The reaction Ge-H* + SiMe3(NMe2) → Ge-SiMe3* + HNMe2 (SiMe3(NMe2) = (dimethylamino)trimethylsilane) on Si0.5Ge0.5(100), with OH on each dimer's Si and H on its Ge, on alternate sides of the row (cell footprint 1.22 nm², gas pressure set to 10 Pa) was studied in transition-state theory on rev-vdW-DF2//r2SCAN+rVV10 (remark: this method missed its lab check on sticking probabilities; one random arrangement of the alloy; with estimated vibrations), where its log10 of the rate constant of the reaction from the adsorbed state in s⁻¹ (250 °C) equals -0.2.

a free-standing (111) film of 5 cation layers cut from polar orthorhombic (Pca21) HfO2 (polar axis c, with 4 × (O replaced by 2 F) on each face per 45 Å² cell) was studied in one-shot HSE06 on r2SCAN+rVV10 orbitals and geometries (remark: not checked against measurements; includes the effect of the field from its faces' net charge), where its excess energy per surface area (mean of both faces, relative to the crystal and free HF and H2O at 0 K) equals -0.869 J/m², its energy relative to the bulk monoclinic (P21/c) phase and free HF and H2O at 0 K equals -171.7 meV per cation and its energy change from the bare film (per O replaced by 2 F, taking up HF and giving off H2O, negative if favorable) equals -1.560 eV.